crystal & symmetry & system & functional & remark & result \\
\hline
bare Cu(100) & - & C atom (in C6H5CoO; bonded to H, 2 C and Co; one of 5 alike) of the adsorbed product of the step CoCp(CO)2 → Co(C5H5)(CO)* + CO*, coverage 0.99 per nm² & r2SCAN on r2SCAN+rVV10 geometries & the product may have lower forms & Bader charge of C (ground state) -0.17 e; Bader charge of C (with the core hole, counting its charge) -1.24 e; adsorbate's gain of Bader electrons with the core hole (which overstates the charge transfer) 0.79; range of the initial-state C 1s shifts over the like atoms (highest less lowest) 0.19 eV \\
4H-SiC & P6$_{3}$mc & defect pair of Ga incorporated on the Si sublattice and F incorporated on the C sublattice, 4H, charge +2, sites Si[4 C, 1.89–1.90 Å] and C[4 Si, 1.89 Å] & DFT-r2SCAN & - & Bader charge of C (one atom 2.4 Å from the defect's centre) -2.50 e; Bader charge of C (mean over 2 atoms 2.5 Å from the defect's centre) -2.50 e; Bader charge of Si (one atom 2.5 Å from the defect's centre) 2.81 e; Bader charge of Si (one atom 2.6 Å from the defect's centre) 2.76 e; Bader charge of Si (one atom 3.0 Å from the defect's centre) 2.71 e; Bader charge of C (one atom 3.1 Å from the defect's centre) -2.77 e \\
F-terminated m-HfO$_{2}$($\bar{1}$11) (18.3 F nm⁻²) & - & C atom (bonded to 3 H and O) of intact adsorbed SiMe3(OMe), 0.76 nm⁻² coverage & r2SCAN on r2SCAN+rVV10 geometries & the surface is metastable, as it has a lower form; a bond of the surface opens & Bader charge of C (ground state) 0.36 e; Bader charge of C (with the core hole, counting its charge) -0.61 e; adsorbate's gain of Bader electrons with the core hole (which overstates the charge transfer) 0.11 \\
amorphous Al2O3 with 7.2 F per nm² & - & C atom (bonded to O and 2 C; one of 2 alike) of intact adsorbed hexafluoroacetylacetone (enol), coverage 0.90 per nm² & r2SCAN on r2SCAN+rVV10 geometries & one small patch, and a learned potential made the glass; the surface is metastable, as it has a lower form & Bader charge of C (ground state) 0.77 e; range of the initial-state C 1s shifts over the like atoms (highest less lowest) 0.21 eV \\
H-terminated Si$_{0.5}$Ge$_{0.5}$(100)-(2×1) (one H per dimer atom) & - & C atom (in C6H18N3Sn; bonded to 3 H and N; one of 6 alike) of the adsorbed product of the step Si-H* + Sn(NMe2)4 → Si-Sn(NMe2)3* + HNMe2, 0.82 nm⁻² coverage & r2SCAN on r2SCAN+rVV10 geometries & one random arrangement of the alloy; the product may have lower forms & Bader charge of C (ground state) 0.37 e; Bader charge of C (with the core hole, counting its charge) -0.75 e; adsorbate's gain of Bader electrons with the core hole (which overstates the charge transfer) 0.25; range of the initial-state C 1s shifts over the like atoms (highest less lowest) 0.15 eV \\
(101) surface of α-cristobalite SiO$_{2}$ with a single-silanol density of 4.9 nm⁻² & - & C atom (in C4H10O2Sb; bonded to 2 H, O and C; C-O 1.44 Å, C-C 1.51 Å) of the adsorbed product of the step O-H* + Sb(OEt)3 → O-Sb(OEt)2* + EtOH, 0.61 nm⁻² coverage & r2SCAN on r2SCAN+rVV10 geometries & the product may have lower forms; less sure, as electrons probably drifted into a level that the hole pulls down & Bader charge of C (with the core hole, counting its charge) -0.56 e; adsorbate's gain of Bader electrons with the core hole (which overstates the charge transfer) 0.10 \\
added carbon atom in amorphous TaC & - & one amorphous cell, energetically most favourable site, Ta 2.13 Å, Ta 2.15 Å, Ta 2.19 Å, Ta 2.20 Å, Ta 2.36 Å nearby & DFT-r2SCAN & a most stable site has a host atom moved to another place, and a lower one may have been missed; a learned potential made the glass & Bader charge of C -1.66 e; rough partial volume of C 3.5 Å³; largest displacement of a host atom (one of C) 2.07 Å \\
Si(111), with one H on each top Si atom & - & C atom (in CH3; bonded to 3 H, and to Si of the surface) of reacted CH2 (turned into CH3 (with H from the slab, on Si)), coverage 0.87 per nm² & r2SCAN on r2SCAN+rVV10 geometries & other products may be lower & Bader charge of C (ground state) -0.76 e; Bader charge of C (with the core hole, counting its charge) -1.39 e; adsorbate's gain of Bader electrons with the core hole (which overstates the charge transfer) 0.28 \\
monoclinic ZrO$_{2}$($\bar{1}$11) hydroxylated to 4.5 bridged OH groups/nm² & - & C atom (bonded to 3 H and N; one of 4 alike) of intact adsorbed Hf(NEtMe)4, 0.75 nm⁻² coverage & r2SCAN on r2SCAN+rVV10 geometries & at best metastable, as a reacted form is lower; a bond of the surface opens & Bader charge of C (ground state) 0.35 e; Bader charge of C (with the core hole, counting its charge) -0.80 e; adsorbate's gain of Bader electrons with the core hole (which overstates the charge transfer) 0.14; range of the initial-state C 1s shifts over the like atoms (highest less lowest) 0.33 eV \\
bare Ti(0001) & - & C atom (in C5H14NSi; bonded to 2 H and N, and to 3 Ti of the surface) of reacted SiMe3(NMe2) (split into C5H14NSi (on Ti) and H (on Ti)), coverage 0.84 per nm² & r2SCAN on r2SCAN+rVV10 geometries & other products may be lower & Bader charge of C (ground state) -0.31 e; Bader charge of C (with the core hole, counting its charge) -0.97 e; adsorbate's gain of Bader electrons with the core hole (which overstates the charge transfer) 0.57 \\
(2×2)-O_hcp/Ru(0001) at θ_O = 0.25 & - & C atom (bonded to 2 H and 2 C; one of 2 alike) of intact adsorbed BuPO3H2, 0.57 nm⁻² coverage & r2SCAN on r2SCAN+rVV10 geometries & - & Bader charge of C (ground state) 0.02 e; Bader charge of C (with the core hole, counting its charge) -1.07 e; adsorbate's gain of Bader electrons with the core hole (which overstates the charge transfer) 0.20; range of the initial-state C 1s shifts over the like atoms (highest less lowest) 0.29 eV \\
pristine Ir(111) & - & C atom (in C5H7CuO2; bonded to H and 2 C) of the adsorbed product of the step Cu(acac)2 → Cu(acac)* + acac*, 0.98 nm⁻² coverage & r2SCAN on r2SCAN+rVV10 geometries & the product may have lower forms & Bader charge of C (ground state) 0.11 e \\
(2×1)-reconstructed bare diamond(100) surface with unbuckled dimers & - & surface C atom (bonded to 3 C, and to O of the adsorbate; 0.1 Å above the adsorbate-free surface's top heavy atom) beside reacted MeOH (split into CH3O (on C) and H (on C)), 0.99 nm⁻² coverage & r2SCAN on r2SCAN+rVV10 geometries & other products may be lower & Bader charge of C (ground state) 0.60 e; Bader charge of C (with the core hole, counting its charge) -0.41 e \\
adsorbate-free cubic-phase TaN(100) with structural distortion & - & C atom (bonded to H, 2 C and Ru; one of 6 alike) of intact adsorbed Ru(EtCp)2, 0.65 nm⁻² coverage & r2SCAN on r2SCAN+rVV10 geometries & the thin slab distorts; the surface is metastable, as it has a lower form; a lower magnetic state wasn't used; partly dissociated, with a bond stretched by over 18%; a bond of the surface opens & Bader charge of C (ground state) 0.00 e; range of the initial-state C 1s shifts over the like atoms (highest less lowest) 0.74 eV \\
GaN(10$\bar{1}$0) surface with every topmost Ga capped by one NH$_{2}$ and every topmost N by one H & - & C atom (in C2H3O2, which has no bond to the surface; bonded to 3 H and C) of reacted acetic acid (split into C2H3O2 (with no bond to the surface) and H (on N)), 1.01 nm⁻² coverage & r2SCAN on r2SCAN+rVV10 geometries & other products may be lower & Bader charge of C (ground state) 0.03 e; Bader charge of C (with the core hole, counting its charge) -1.10 e; adsorbate's gain of Bader electrons with the core hole (which overstates the charge transfer) 0.10 \\
pristine Pt(111) & - & C atom (in CH3; bonded to 3 H, and to Pt of the surface) of reacted SiMe3(NHSiMe3) (split into C5H16NSi2 (on Pt) and CH3 (on Pt)), 0.94 nm⁻² coverage & r2SCAN on r2SCAN+rVV10 geometries & other products may be lower & Bader charge of C (ground state) -0.16 e; Bader charge of C (with the core hole, counting its charge) -1.06 e; adsorbate's gain of Bader electrons with the core hole (which overstates the charge transfer) 0.78 \\